Calculations on monoclinic CuMg(SeO4)2 (P21/c) with DFT (r2SCAN) yield a CBM effective mass of 8.70 m₀.
Calculations on monoclinic AgBIF4 (C2/m) with r2SCAN+rVV10 yield a CBM effective mass of 0.36 m₀.
Calculations on Ba3CaPa2O9 (P-3m1) with DFT (r2SCAN) yield a CBM effective mass of 13.00 m₀.
Calculations on monoclinic KCoHfSe3 (P21/m) with DFT (r2SCAN) yield a CBM effective mass of 0.64 m₀.
With DFT (r2SCAN), we obtain for cubic Ba2HfTiS6 (Fm-3m) a CBM effective mass of 0.29 m₀.
With r2SCAN+U, we obtain for trigonal CsFe(SeO4)2 (P-3m1) a CBM effective mass of 3.00 m₀.
With r2SCAN+rVV10, we obtain for tetragonal C4H16Cl2N8NiS4 (I4) a CBM effective mass of 43.00 m₀.
Calculations on hexagonal rubidium disulfide (P-62m) with r2SCAN+rVV10 yield a CBM effective mass of 0.54 m₀.
With r2SCAN+rVV10, we obtain for (O2)ZrF5 (Cmmm) a CBM effective mass of 3.20 m₀.
Calculations on C10H14CdN8O2 (P-1) with r2SCAN+rVV10 yield a CBM effective mass of 3.50 m₀.
Calculations on triclinic Ag14Mn2Te9 (P-1) with r2SCAN+rVV10 yield a CBM effective mass of 0.08 m₀.
With r2SCAN+U, we obtain for trigonal PbCdMnF6 (P-31c) a CBM effective mass of 0.68 m₀.